When a single silicon adatom on a bare InP(110) surface is calculated with r2SCAN+rVV10, the distance to the nearest P atom (at the easiest hop's saddle) is 2.34 Å, the height above the clean surface's outermost atom (at the easiest hop's saddle) is 1.22 Å, the Bader charge (at the easiest hop's saddle) is 0.33 e and the magnitude of its Hirshfeld spin moment (at the easiest hop's saddle) is 0.05 μB.